{"compound": "YSc2Au2", "space_group": "P4/mbm", "method": "r2SCAN", "absorption of a small sphere in water (400 to 700 nm) [μm²/μm³]": 28, "absorption of a small sphere in water (700 to 1350 nm) [μm²/μm³]": 4.5}
{"compound": "As4PdSr3", "space_group": "No. 71", "method": "r2SCAN+rVV10", "resistivity times mean free path along worst axis [×10⁻¹⁶ Ω m²]": 199}
{"compound": "Na2GdIO6", "space_group": "P21/c", "method": "r2SCAN", "mean Bader basin volume (Na) [Å³]": 8.4, "mean Bader basin volume (Gd) [Å³]": 14.5, "mean Bader basin volume (I) [Å³]": 8.2, "mean Bader basin volume (O) [Å³]": 14.8}
{"compound": "CoIrSb2Zr2", "space_group": "No. 6", "method": "r2SCAN", "shear modulus [GPa]": 79.3, "Young's modulus [GPa]": 203, "Poisson ratio": 0.28, "density [g/cm³]": 9.40, "hydrostatic bulk modulus [GPa]": 152, "universal anisotropy index": 0.03}